Crystal; Space group; Case; Method; Remark; Average electron effective mass [mₑ]
monoclinic MgMnMo2O8; P2; +1% biaxial (010) strain at constant perpendicular cell length; PBEsol; doubtful; 1.29